First-principles data

| formula | system | theory | remark | reacting Si-N distance at the transition state [Å] | reacting Hf-O distance at the transition state [Å] | reacting Si-O distance at the transition state [Å] | reacting Hf-N distance at the transition state [Å] |
|---|---|---|---|---|---|---|---|
| amorphous SiO₂ with 4.1×10¹⁴ OH/cm² | reaction O-[C4H12NSi]* + HfCp(NMe2)3 → O-Hf(C5H5)(NMe2)2* + [C4H12NSi]NMe2 (HfCp(NMe2)3 = (cyclopentadienyl)tris(dimethylamido)hafnium) at a full inhibitor layer of bis(dimethylamino)dimethylsilane (bound by SiMe2(NMe2)2 + H* → SiC4H12N* + C2H7N; 2.1 per nm²), 1.45 nm² cell | r2SCAN+rVV10 | an unconfirmed saddle; one patch of a glass that a learned potential made; the slab has a lower form | 2.38 | 4.08 | 1.79 | 2.22 |